Computed values

compound; space group; method; formation energy [eV per atom]
C20H10F6; #15; r2SCAN+rVV10; -0.30
AlCuCaSi2; #119; r2SCAN; -0.37
ZnCuFe; #107; r2SCAN; 0.02
Mn8O13F3; #1; r2SCAN+U; -1.99
Ga2BiSb; P-4m2; r2SCAN+rVV10; -0.10
InZn2Sc8; #12; r2SCAN; -0.25
CeTl3Se3; #11; r2SCAN+rVV10; -1.07
Mn2AsTe; #187; r2SCAN; -0.40
Ag2Si2O5; #60; r2SCAN; -2.03
ZnGa5Bi; P4/mmm; r2SCAN; 0.16
Al2Ga5La5; #12; r2SCAN; -0.61
V2Ni3Se8; #55; r2SCAN; -0.60
AlCuNi; #62; r2SCAN; -0.37
Rb3Y2B3O9; #33; r2SCAN; -2.88
GaFeSbO6; #15; r2SCAN+U; -1.56
Ga4YbGe2; #108; r2SCAN; -0.22
In2Ni9Ce; #127; r2SCAN; -0.20
CdCa5Se6; #12; r2SCAN+rVV10; -2.04
UScCsSe5; #63; r2SCAN+rVV10; -1.58
Zn2La3Si2; #12; r2SCAN; -0.62
RuSc2Ge; #123; r2SCAN; -0.69
KMo3S3; P63/m; r2SCAN+rVV10; -0.94
TiRb2Cl4F2; #12; r2SCAN+rVV10; -2.64
Ti2O9P2; #2; r2SCAN; -2.81